According to LDA, ordered PbSe₀.₅Te₀.₅ (P4/nmm, #129) has a calculated energy separation between the highest filled and lowest empty states of 0.172 eV.
According to HLE17, strontium lead fluoride (SrPb₂F₆) (Immm, #71) has a calculated minimum direct energy gap of 6.226 eV.
According to PBEsol, intermetallic Sc₄Zr(110) surface (I4/m, #87) (film thickness 5.1 Å) has an electronic DOS in a window of about ±0.2 eV centered on the Fermi energy of 2.152 states/eV per atom.
At the r2SCAN level, Hf substituting for Sc (HfSc) in intermetallic ScRuGa₅ (P4/mmm, #123) (1/4 substitution) shows an electronic DOS in a window of about ±0.4 eV centered on the Fermi energy of 0.338 states/eV per atom.
At the PBEsol level, Y2TiIrSi2 (P-4m2) shows an atomic volume of 18.8 Å³/atom.
According to r2SCAN, intermetallic Pd₅PtAl₂ (I4/mmm, #139) has an atomic volume of 14.6 Å³/atom.
At the r2SCAN level, Cl substituting for Se (ClSe) (next to 3 Cu and 1 Ge) in orthorhombic copper germanium selenide (1/15 substitution) shows an electronic DOS in a window of about ±0.4 eV centered on the Fermi energy of 0.281 states/eV per atom.
According to r2SCAN, wurtzite mercury(II) selenide has a calculated Eg of 0.00 eV. In experiments on HgSe (F-43m), the band gap is 0.0 eV (zero-gap material).
According to HSE06, Y₈GeAs₃Te₃ (R-3m, #166) has an electronic DOS in a window of about ±0.4 eV centered on the Fermi energy of 0.351 states/eV per atom.
According to HISS, Cl substituting for Se (ClSe) (site 3 of 7) in ordered GaTe₀.₁₂₅Se₀.₈₇₅ (P1, #1) (1/14 substitution) has a calculated largest gap near EF of 0.419 eV and a calculated energy separation between the highest filled and lowest empty states of 0.000 eV.
At the r2SCAN level, ordered Zr₀.₅Ti₀.₅Fe(110) surface (P4/mmm, #123) (film thickness 6.4 Å) (remark: doubtful) shows a calculated Eg of 0.00 eV.
At the HISS level, Lu substituting for Y (LuY) (next to 1 Sc, 8 Y and 4 Zn) in intermetallic Y₂ScZn (P4mm, #99) (1/16 substitution) shows an electronic DOS in a window of about ±0.4 eV centered on the Fermi energy of 0.794 states/eV per atom.
At the MS-PBEl level, TaWMo (I4mm) shows a calculated Eg of 0.00 eV.
At the HSE06 level, a (100) thin film of intermetallic Sr₂Pd₂Bi₃ (thickness t ≈ 11 Å (ordered-cell indices), As substitution at the outermost Bi sites) (remark: doubtful) shows an electronic DOS in a window of about ±0.2 eV centered on the Fermi energy of 0.201 states/eV per atom.
At the SevenNet-l3i5 (machine-learned potential) level, V substituting for Pt in Zr2SnPtS8 (P-3m1) (1 in 4) (remark: doubtful: it includes the strain energy of another functional's geometry) shows a ΔE_sub of -0.87 eV.
According to WC, TiVO4 (C2221) has an electronic DOS in a window of about ±0.4 eV centered on the Fermi energy of 0.354 states/eV per atom, a spin polarization near the Fermi level of 88.73 % and a maximum local spin moment of 0.941 Bohr magnetons.
According to r2SCAN, intermetallic ScPtPdZn (I-4m2, #119) has an atomic volume of 15.7 Å³/atom.
According to PBEsol, ordered YTe₀.₅Se₀.₅ (P6₃/mmc, #194) has an electronic DOS in a window of about ±0.2 eV centered on the Fermi energy of 0.306 states/eV per atom.
According to HSE06, Ga7As6Sb (Imm2) has a calculated largest gap near EF of 0.910 eV and a calculated energy separation between the highest filled and lowest empty states of 0.910 eV.
At the r2SCAN level, ordered Hf₀.₅Zr₁.₅Pd (P4mm, #99) shows an incompressibility of 133 GPa.
According to PBEsol, intermetallic TiNb₂Ru₃(10-10) surface (P-3m1, #164) (film thickness 11.4 Å) has a specific surface energy of 2.53 J m-2.
At the v2-sregTM level, VHf₃C₂As₂ (P3m1, #156) shows an electronic DOS in a window of about ±0.4 eV centered on the Fermi energy of 0.449 states/eV per atom.
According to HSE06, the (010) surface of SrPt2SnAs (P21/m) (8.9 Å film) (remark: doubtful: it includes the strain energy of another functional's geometry) has a specific surface energy of 0.73 J m-2.
At the TM level, the (010) surface of HgGa2Se2 (C2/m) (9.3 Å film) shows a calculated minimum direct energy gap of 0.992 eV.
At the HSE06 level, I substituting for S in a sheet of WSTe (1 in 12) (remark: doubtful) shows an E_vac − EF of 3.92 eV.
According to PET-OMat-S (machine-learned potential), Ni₄Sr₂SiGe (P2₁/m, #11) has a Debye characteristic temperature from elastic data of 271.1 K.
According to HSE06, ZrRuAl (Cmcm) has an electronic DOS in a window of about ±0.2 eV centered on the Fermi energy of 0.414 states/eV per atom.
At the HISS level, a neutral Ge vacancy in V6Ge2P (P31m) (27-atom cell) shows an electronic DOS in a window of about ±0.4 eV centered on the Fermi energy of 0.434 states/eV per atom.
According to r²SCAN+D3(BJ), Zn₂SiF₈(001) surface (C2/m, #12) (film thickness 8.5 Å) has an electron affinity χ of 3.26 eV.
At the r2SCAN level, W substituting for Ta (WTa) in GaTa₂C MAX phase (P6₃/mmc, #194) (1/16 substitution) shows a unit-cell parameter a of 3.107 angstrom, a c lattice constant of 13.50 angstrom, an average distance from the dopant site to its 3 nearest neighbors of 2.146 angstrom and a ΔV/V (per-atom volumes) of -0.386 %.
At the PBEsol level, intermetallic Co₂CuAl₂(110) surface (I4/mmm, #139) (film thickness 6.0 Å) shows an E_vac − EF of 4.71 eV.
At the MACE-MPA-0 (machine-learned potential) level, Ni7Cu2 (P-62m) shows a lowest ω_opt(Γ) (< 0 if imaginary) of 56.08 cm^-1.